Computed values

Task: estimate the DFT-r2SCAN result for a neutral carbon vacancy (V(C)) in ZrNbC2 [R-3m].
Answer: E_vac (most electronegative element) 0.65 eV and vacancy-induced change in total magnetic moment 0.00 μ_B